Calculated properties

| Crystal | Space group | Case | Method | DOS near EF (about ±0.2 eV) [states/eV per atom] | Spin polarization ratio near the Fermi energy [%] | max. atomic spin moment ms [Bohr magnetons] | Elastic strain energy [meV/atom] | Mean in-plane stress σ∥ (positive = tensile) [GPa] | measured |
|---|---|---|---|---|---|---|---|---|---|
| CoFe | Cmmm | -1% isotropic strain within the (001) plane | revPBE | 0.792 | -61.66 | 2.655 | 2.847 | -4.052 | unstrained Fe0.5Co0.5 (B2, Pm-3m): ordered moment = 3 μB (for Fe, ordered alloy, approximate value, polarised neutron diffraction) |